DFT results

CsCl-type NiAl bicrystal with Si-for-Ni substitution at its Σ5 (210)[001] symmetric tilt boundary, segregant areal density 1.36 nm^-2 by r2SCAN meta-GGA (remark: not checked against measurements) → segregation energy from the same sort of site in bulk NiAl (negative if bound) (most stable site) -1.37 eV